Q: What does r2SCAN+rVV10 give for Ba-doped antipolar orthorhombic Pbca Hf₀.₅Zr₀.₅O₂ with 6.25% Ba on the cation sites and 3.12% charge-compensating O vacancies on the O sites (in-plane lattice fixed to the polar phase's (111) plane at +2% biaxial strain, most stable orientation of this phase, one Hf₁₅Zr₁₅Ba₂O₆₂ special quasirandom structure)?
A: The mean Bader charge of Ba is 1.55 e, the mean Bader charge of Hf is 2.72 e, the mean Bader charge of Zr is 2.68 e and the mean Bader charge of O is -1.36 e.

Task: estimate the r2SCAN result for interstitial H at the Ga core of the vacancy-type Frank partial dislocation in gallium arsenide (GaAs) (F4̄3m, cubic) (Burgers vector b = 1/3⟨111⟩, dislocation line ∥ ⟨110⟩, stacking fault plane (111), most stable core found, defect spacing along the line 16.0 Å).
Answer: distance from H to its nearest atom (in the bulk, charge +1) 1.54 Å and Löwdin charge of H (in the bulk, charge +1) -0.03 e